| Crystal | Space group | System | Functional | Result |
|---|---|---|---|---|
| InGa3S4 | R3m | neutral S vacancy (site 2 of 4), 32-atom cell, from the pure elements | PET-MAD-S 1.6+D3(BJ) (machine-learned potential) | formation energy 2.26 eV |
| ZnBeSiGeAs4 | C2, #5 | - | GGA-PBEsol | formation energy -0.15 eV/atom |
| Ce2Br5 (001) | P21/m, #11 | 13.4 Å film | GGA-PBEsol | calculated band gap 0.00 eV |
| La4GePTe2 | P2/m, #10 | selenium dopant on a phosphorus site, 1 in 4 | r²SCAN | lattice constant a 7.696 Å; lattice constant b 4.453 Å; lattice constant c 7.893 Å; mean distance from the doped site to its 6 nearest neighbours 3.129 Å; change in volume per atom 0.151 % |